Calculated properties

the aqueous cleavage of the Sn-O bond of Sn(OH)3-OSn(OH)3 (a cluster model of SnO2) by water, 3 further explicit waters, in pure water, hydrolysis | ωB97M-V/C-PCM//B3LYP-D4 (remark: this method missed its lab check; the change with temperature is unreliable; the metal has fewer neighbors than in many solids, so may react far more easily than its film; the metal may hold too few waters; ωB97M-V's barriers on metals are below measured ones; forms with a further bridge, which can be much lower, were left out) | common logarithm of the transition-state theory (TST) rate per bond per second in pure water at 80 °C: 5.1 | common logarithm of the transition-state theory (TST) rate per bond per second in pure water at 160 °C: 6.5
fluorine substituting for oxygen in amorphous gallium zinc oxide with Ga:Zn = 1:1, O site originally coordinated by two Ga at 1.92 and 1.96 Å and two Zn at 2.00 and 2.21 Å | DD-PBE0 (remark: a learned potential made the glass; not checked against measurements; one site in one model) | energy change on filling the oxygen vacancy from ½F2 (charge 0 before and +1 after, Fermi level at the conduction band edge, negative if favourable): -4.17 eV | energy change on filling the oxygen vacancy from ½F2 (charge +2 before and +1 after, Fermi level at the conduction band edge, negative if favourable): -6.05 eV
Al/W co-substituted Pca2₁ Hf0.5Zr0.5O2 (Al on 6.25% of cation sites, W on 3.12% of cation sites), stress-free, Zr15Hf14Al2WO64 SQS supercell, one configuration | DFT-LDA (remark: not checked against measurements; uncertain, as one strain is very soft) | VRH bulk modulus: 214 GPa | shear modulus (Voigt–Reuss–Hill average): 107 GPa
glassy Ta2O5, one N2 molecule, most stable location in one simulation box, center-to-nearest-atom distance in undisturbed glass: 2.55 Å, shortest contact: N···Ta 2.50 Å | r²SCAN on r²SCAN+rVV10 geometries (remark: not checked against measurements; a learned potential made the glass) | dissolution energy (referenced to the free gas, negative if favorable): 0.47 eV
the reaction SiH2OC(CF3)(CHC(CF3)(O))* → hfac* + SiH2* on Rh(211), hfac: hexafluoroacetylacetonate | harmonic transition-state theory on RPBE//rev-vdW-DF2 (remark: further bonds break past the saddle) | log₁₀ of the forward rate constant k_f (s⁻¹) at 200 °C: 11.9 | log₁₀ of the forward rate constant k_f (s⁻¹) at 300 °C: 12.0 | log₁₀ of the forward rate constant k_f (s⁻¹) at 400 °C: 12.1 | log10 of the reverse rate coefficient in s⁻¹ per surface site at 300 °C, for unit coverages of the reacting species: 6.5
non-crystalline HfO2 with 6.7 surface OH groups per square nanometer, reaction HfCl4 → HfCl3* + Cl* at a full inhibitor layer of acetic acid (bound by AcOH + OH* → C2H3O2* + H2O; 6.7 per nm²), in-plane cell area 1.19 nm², pressure of the gas 10 Pa | transition-state theory on ωB97M-V//r²SCAN+rVV10 (remark: not checked against measurements; from a constrained structure, not a true saddle; one patch of a glass that a learned potential made; other bonds change too; with estimated vibrations) | Arrhenius parameter E_a for the rate constant from the adsorbed state at 250 °C: 3.99 eV | log10 k_fwd (k_fwd in s⁻¹, adsorbed reactant) at 250 °C: -25.3 | log10 of the reactive uptake coefficient at 250 °C: -28.9
the reaction CH3CH2OH* → CH2CH2OH* + H* on Mo(110) precovered with 10.7 F per nm², 1.12 nm² cell | rev-vdW-DF2 (remark: the layer has a lower arrangement that the search missed; the layer rearranges into a higher form than its reference, and a lower one may exist) | breaking C-H bond distance at the TS: 1.56 angstrom | imaginary frequency of the transition state (magnitude, rigid slab): 1040 cm⁻¹ | net Bader charge of the adsorbate at the transition state: -0.22 e | ΔE_ZPE‡ for the forward reaction: -0.17 eV
Ga-doped Si (Fd-3m, 9.2×10²⁰ cm⁻³, 1.85 at.% substitutional Ga), neutral dopants in a periodic supercell, undoped r2SCAN lattice parameters, without SOC | LAK on r²SCAN geometries (remark: the same calculation in HSE06 missed its lab check) | calculated host band gap change from the same number of free holes alone (jellium countercharge, no dopant atoms): 0.019 eV | optical mass m_opt with the acceptors replaced by host atoms and jellium at the same hole count: 0.389 m₀ | unscreened Drude plasma frequency of the pure host with equivalent jellium-compensated hole doping: 1.80 eV
slab model of the orthorhombic Pca21 ZrO2 (111) surface (free-standing, 5 cation layers), polarization along c, NH substituted for O on both surfaces, 4 per surface per 46 Å² cell | r²SCAN+rVV10 (remark: not checked against measurements) | effective coordination number CN_eff for cation plane 1, starting from the surface with positive polarization charge: 5.5 | effective coordination number CN_eff for cation plane 2, starting from the surface with positive polarization charge: 6.7 | effective coordination number CN_eff for cation plane 3, starting from the surface with positive polarization charge: 6.6 | effective coordination number CN_eff for cation plane 4, starting from the surface with positive polarization charge: 6.6 | effective coordination number CN_eff for cation plane 5, starting from the surface with positive polarization charge: 5.9
gas-phase reaction AlCl(NH2)2 → Al(NH2)2 + Cl | PBE0-D3(BJ) (remark: not checked against measurements) | BDE_298: 497.8 kJ/mol | ΔS_rxn at 298 K and 1 bar: 136 J/(mol K)
neutral Nb atom interacting with a neutral Os atom in vacuum, lowest state found, E(AB) − E(A) − E(B) | scalar-relativistic CCSD(T) (remark: not checked against measurements; lacks spin-orbit coupling, which matters here; less sure, as one determinant describes the pair poorly) | potential energy of interaction with the atoms 1.8 Å apart: -4.048 eV
alpha-alumina, zinc-on-aluminum substitution, charge +1, spin 1, about C3 symmetry, nucleus: Al with 6 O at 1.84 to 1.98 Å, 1.9 Å from the atom with the most spin, mean of 3 alike | hybrid DFT (HSE06) (remark: the isotropic part lacks core polarization) | smallest-magnitude principal component of A(²⁷Al): -5.44 MHz | intermediate-magnitude principal component of A(²⁷Al): -7.21 MHz | largest-magnitude principal value of the ²⁷Al hyperfine tensor: -7.46 MHz
MnP-type NiSi(010) with a flat, clean surface, 114 Å² surface cell | DFT (r2SCAN) | change in the topmost interlayer distance, relative to its unrelaxed value: -6.1 %
the aqueous reaction HCl + Zr(OH)3(NH2) → NH3 + ZrCl(OH)3, undissociated molecules at 1 mol/L in pure water, no explicit solvent | DLPNO-CCSD(T)/CBS//B3LYP-D4 plus ωB97M-V/SMD solvation (remark: checked against only a few measurements) | ΔG_rxn at 25 °C: -89.4 kJ/mol
SiF4 adsorbed on bare α-quartz SiO2(0001), closed by siloxane bridges, coverage 0.70 per nm², intact | HSE06-D3//r²SCAN+rVV10 (remark: not checked against measurements) | E_ad (negative values indicate attraction to the surface): -0.27 eV
clean Si0.5Ge0.5(001)-2×1, band of the bend of SiH bonded to two Ge and Si (2 modes per cell) at the reacting site after the step SiH2Cl2(g) → SiHCl2* + H* (at the two atoms of one dimer (bare Si and bare Si)), 2.5 nm² cell | r²SCAN+rVV10 (remark: not checked against measurements; this method's intensities are noisy on Si and Ge, and weak ones by twofold or more; the product may have lower forms) | out-of-plane IR intensity per cell: 0.7 km/mol
Si(111), with one H on each top Si atom, etch step (*Si)SiBr3 + Br2(g) → *SiBr + SiBr4(g) (Br2 breaking the last Si-Si back bond), 1.15 nm² cell | RPBE//r²SCAN+rVV10 (remark: not checked against measurements) | energy of adsorption before the reaction step (negative if bound): 0.30 eV | overall reaction energy, separated reactants to separated products: -2.64 eV | energy change from the separated reactants to the products as adsorbed, desorption not included: -2.47 eV | energy change on desorption of the gaseous product: -0.17 eV
SiC (P63mc), Pb on Si's site at the quadruple Shockley stacking fault (4,4) on (0001), 4H polytype, Zhdanov numbers counted towards the Si face, charge 0 | r²SCAN (VASP) (remark: not checked against measurements) | stacking-fault segregation energy (site closest to the fault plane, bulk h-site reference, negative if favorable): -0.006 eV
gaseous Ga(C5Me5)Me, name: methyl(pentamethylcyclopentadienyl)gallium | B2GP-PLYP-D3(BJ)//ωB97X-D3(BJ) (remark: not checked against measurements) | vertical ionization energy: 5.80 eV | adiabatic ionisation potential (AIP): 4.81 eV | vertical EA: 0.59 eV | adiabatic electron affinity (anion optimises to a rearranged structure): 1.45 eV | vertical electron detachment energy of the rearranged anion: 2.17 eV
In–O bond cleavage in In(OH)F(H2O)-OIn(OH)2(H2O) (a cluster model of In2O3) by HF2⁻ in aqueous solution, explicit solvation by 3 further H2O, 1 mol dm⁻³ etchant, mechanism in which the metal first coordinates the new ligand | ωB97M-V/C-PCM//B3LYP-D4 (remark: this method missed its lab check; the change with temperature is unreliable; rough, as its top isn't a saddle; the metal has fewer neighbors than in many solids, so may react far more easily than its film; the metal may hold too few waters; ωB97M-V's barriers on metals are below measured ones; forms with a further bridge, which can be much lower, were left out) | common logarithm of the transition-state theory (TST) rate per bond per second in 1 molar etchant at 80 °C: 3.6
amorphous phase of In-Ga-Zn-O with 1:2:1 cation stoichiometry, O atom (neighbours Ga at 1.84 Å (which has 4 O), Ga at 1.89 Å (4 O), In at 2.17 Å (5 O); 2.66 Å from the defect) at an O vacancy (charge 0; the missing O was bonded to 3 Ga; nearest metals Ga at 1.6 Å, Ga at 1.6 Å, Ga at 2.4 Å, Ga at 3.2 Å and Zn at 3.4 Å) | r²SCAN ΔSCF (remark: not checked against measurements; a learned potential made the glass) | oxygen 1s core-level binding energy minus its mean value in the film without defects: 0.63 eV
underdense amorphous InGaZnO4 of density 5.24 g/cm³, O atom (bonded to 2 In and 1 Zn; 2.89 Å from the defect) at interstitial H (charge -1; as H on metal; nearest metals Zn at 1.6 Å, Zn at 1.7 Å, Ga at 3.0 Å, In at 3.1 Å and Zn at 3.1 Å) | LAK on r²SCAN geometries (remark: such values missed their lab check; a learned potential made the glass; usually not the lowest form at this charge; includes a lasting rearrangement of the glass) | ¹⁷O quadrupolar coupling constant C_Q: 4.70 MHz
rutile polymorph of TiO2, Cm-symmetry film with -3% equibiaxial strain in the (111) plane | DFT (PBEsol) (remark: not checked against measurements) | total-energy difference (strained minus stress-free cell): 76.0 meV per formula unit | average in-plane normal stress (positive in tension): -13.6 GPa
Al(C2H5)3(a) → Al(C2H5)2(a) + C2H5(a), Al3Sc(111), Al/Sc termination | r²SCAN+rVV10//rev-vdW-DF2 (remark: this method puts whole depositions too far uphill) | ΔE_rxn (species adsorbed separately): -0.45 eV
Cu2O(100) with 5.6 bridging OH per nm² (a model of copper's native oxide), reaction O-H* + CoCp2 → O-Co(C5H5)* + CpH (CoCp2 = bis(cyclopentadienyl)cobalt), 1.43 nm² cell | optB88-vdW//r²SCAN+rVV10 (remark: not checked against measurements; its electronic state is in doubt) | overall reaction energy, separated reactants to separated products: 0.60 eV | gaseous product desorption energy: 0.77 eV
amorphous In-Ga oxide (In:Ga = 3:1), O atom (bonded to 4 In; 3.04 Å from the defect) at an O vacancy holding two H (charge +2; as one H on metal and a hydroxyl; the missing O was bonded to 3 In; nearest metals In at 1.8 Å, In at 2.2 Å, In at 2.3 Å, In at 3.7 Å and In at 3.7 Å) | HSE06 on r²SCAN geometries (remark: such values missed their lab check; a learned potential made the glass) | ¹⁷O quadrupolar coupling constant C_Q: 0.27 MHz
La-doped polar orthorhombic (Pca2_1) Hf0.5Zr0.5O2 with La on 6.25% of cation sites, compensating vacancies on 1.56% and uncompensated vacancies on 1.56% of the O sites, mechanically free, single Hf15Zr15La2O62 SQS, monodomain, long axis as 1, polarization as 3, sign of P taken from the fluorite reference | DFT (r2SCAN) (remark: not checked against measurements) | stiffness matrix element C11: 335 GPa | stiffness matrix element C22: 360 GPa | stiffness matrix element C33: 359 GPa | stiffness matrix element C23: 119 GPa | stiffness matrix element C13: 101 GPa | stiffness matrix element C12: 129 GPa
clean (110)-oriented NiAl surface, C atom (bonded to 3 H and C; one of 2 alike) of intact adsorbed acetone, adsorption density 1.08 nm⁻² | r²SCAN+rVV10 | shortest C–H bond length: 1.09 angstrom | length of the longest carbon–hydrogen bond: 1.10 angstrom | bonded C–C distance: 1.51 angstrom | height z (z = 0 at the top heavy atom of the adsorbate-free surface): 2.7 angstrom
one NH3 molecule on free-standing graphene with a six-atom hole (one ring) whose 6 rim atoms are replaced by O | HSE06-D3(BJ) on r²SCAN+rVV10 geometries (remark: r2SCAN+rVV10 missed its lab check on the few such cases measured) | physisorption energy (negative if bound): -0.204 eV
β-Ga2O3 (C2/m) with Ti on 4.17% of the Ga sites (1.6×10²¹ cm⁻³), periodic array of neutral dopants, site beside 6 O, at the undoped r2SCAN lattice, site symmetry m, no spin-orbit coupling | HSE06 on r²SCAN geometries (remark: not checked against measurements) | proportion of the CBM wavefunction residing on Ti: 0.6 % | CBM exchange splitting ΔE_ex (minority − majority): 0.005 eV
pristine copper (111) substrate, surface Cu atom (bonded to H and 9 Cu; level with the adsorbate-free surface's top heavy atom; one of 3 alike) beside reacted Ge2H6 (split into Ge2H5 (on Cu) and H (on Cu)), adsorption density 1.14 nm⁻² | r²SCAN on r²SCAN+rVV10 geometries (remark: other products may be lower) | ground-state Bader charge of Cu: 0.07 e | final-state Bader charge of Cu, including the core-hole charge: 0.56 e | range of initial-state Cu 2p3/2 core-level shifts among like atoms (max − min): 0.11 eV
the gas-phase dissociative ionization e⁻ + ZrF4(AsH3) → ZrF3(AsH3) + F⁺ + 2 e⁻ | B2GP-PLYP-D3(BJ)//ωB97X-D3(BJ) (remark: not checked against measurements) | thermodynamic threshold (T = 0 K): 24.11 eV